Simulation summary

At the r2SCAN+rVV10 level, a freestanding ZrO2 membrane with (001) faces and 2 cation layers, derived from the monoclinic P21/c polymorph (without adsorbed species) (remark: not checked against measurements; it may have no barrier to the lower form; only metastable) shows a surface stress σ_s parallel to the 5.13 Å side of the cell (+ tensile, − compressive) of 2.08 N/m, a surface stress ⊥ 5.13 Å cell edge (+ tensile, − compressive) of 1.43 N/m and an absolute shear surface stress along the 5.13 Å lattice vector of 1.51 N/m.